Calculated properties

* krypton (space group P6_3/mmc): rev-vdW-DF2 average electron effective mass 0.46 mₑ; vs expt.: Kr (solid, Fm-3m): electron mass 0.5 m_e (from Wannier series of methyl iodide impurity, impurity absorption spectra)
* AsNO (space group Cc), at the lattice parameters of PNO: GLLB-SC average electron effective mass 0.49 mₑ
* In4AlP4Sb (space group Imm2): DFT (PBEsol) (remark: doubtful: the gap is so narrow that the bands may be inverted) average electron effective mass 0.05 mₑ
* Na3TeF (space group Pm-3m), (001) biaxial strain, ε∥ = +1.5%, ε⊥ = 0: LMBJ average electron effective mass 0.37 mₑ
* 2H-tungsten telluride, P = 1 GPa: DFT-LDA average electron effective mass 0.36 mₑ
* C14H24Si2 (space group C2/m), at 2 GPa: HISS (remark: doubtful) average electron effective mass 1.67 mₑ
* fcc argon, P = 6 GPa: r2SCAN+rVV10 average electron effective mass 0.46 mₑ; vs expt.: Ar (solid, Fm-3m) at ambient pressure: electron mass 0.45 m_e (from Wannier series of CH3I impurity, impurity exciton spectra)
* KNaSrCaCl6 (space group R3): PBEsol+D3(BJ) average electron effective mass 0.43 mₑ
* GeTi4C4Sn (space group I-4): r2SCAN meta-GGA average electron effective mass 1.26 mₑ
* C7H5P (space group Pc): optB88-vdW average electron effective mass 2.44 mₑ
* germyl chloride (space group Cmc2_1), P = 2 GPa: r2SCAN+D3(BJ) average electron effective mass 0.51 mₑ
* Yb4P2O (space group I4/mmm): DFT (PBEsol) average electron effective mass 0.18 mₑ
* GaAl4N5 (space group I4/m), uniaxial strain ∥ [100]: -4.5%: mBJ average electron effective mass 0.42 mₑ
* MgBe3Ge4P8 (space group C2): HSE06 hybrid DFT average electron effective mass 0.61 mₑ
* LiICl2 (space group P63/mmc), at 2 GPa: HSE06 hybrid DFT average electron effective mass 0.49 mₑ
* RaSiCl6 (space group R-3): MS1 average electron effective mass 0.61 mₑ